| formula | system | functional | remark | Gibbs free energy change on adsorption (harmonic) at 200 °C and 10 Pa [eV] | Gibbs free energy change on adsorption (harmonic) at 300 °C and 10 Pa [eV] | Gibbs free energy change on adsorption (harmonic) at 400 °C and 10 Pa [eV] |
|---|---|---|---|---|---|---|
| O3 adsorbed on the Rh(100) surface | - | optB88-vdW//rev-vdW-DF2 | the same calculation in rev-vdW-DF2 missed its lab check on binding energies; a stray imaginary mode, so a lower structure may lie near; some starts fell apart, so it may be short-lived | -2.04 | -1.80 | -1.56 |
| PtI2 adsorbed on the Pt(111) surface | - | rev-vdW-DF2 | this method missed its lab check on binding energies | -3.06 | -2.79 | -2.51 |
| Mo(PF3)6 on (110)-oriented tetragonal MoSi2 with a mixed Mo/Si terminating layer | - | r2SCAN+rVV10//rev-vdW-DF2 | the same calculation in rev-vdW-DF2 missed its lab check on binding energies | 0.62 | 0.89 | 1.17 |
| AlF3(ads) on Ni2Al3(10-11) with Al termination | - | optB88-vdW//rev-vdW-DF2 | the same calculation in rev-vdW-DF2 missed its lab check on binding energies | -1.42 | -1.17 | -0.92 |
| Cu(Me-amd) adsorbed on Al/Cu-terminated η2-CuAl(001) (axes b < c < a) | Me-amd: N,N'-dimethylacetamidinate | RPBE//rev-vdW-DF2 | the same calculation in rev-vdW-DF2 missed its lab check on binding energies | -1.46 | -1.14 | -0.82 |
| Al(CH3)3 adsorbed on Al/Cu-terminated θ-CuAl2(101) | - | r2SCAN+rVV10//rev-vdW-DF2 | the same calculation in rev-vdW-DF2 missed its lab check on binding energies; some starts fell apart, so it may be short-lived | 0.23 | 0.49 | 0.75 |
| CH3F/Ti5Si3(0001) with mixed Si/Ti termination | - | rev-vdW-DF2 | this method missed its lab check on binding energies; the program warned about an electronic state | 0.51 | 0.72 | 0.93 |
| CH2CCH2 adsorbed on Hf/N-terminated HfN(100) | - | optB88-vdW//rev-vdW-DF2 | the same calculation in rev-vdW-DF2 missed its lab check on binding energies | -0.88 | -0.61 | -0.35 |